formula & symmetry & functional & remark & calculated lowest direct bandgap [eV] \\
\hline
CdSiH6 & R-3 & HSE06 & doubtful & 0.621 \\
CaCuRbS$_2$ & #67 & HSE06 & - & 3.592 \\
LaClAt$_2$ & #160 & r2SCAN+D3(BJ) & - & 2.421 \\
Al6MoO12 & R-3 & evGW0@r2SCAN & - & 4.794 \\